TaIrCuNi<sub>3</sub> (R3m) was studied in LAK (remark: doubtful: it includes the strain energy of another functional's geometry), where its energy of mixing from TaIrCu4 and TaIrNi4 in the F-43m structure equals 15.11 meV/atom.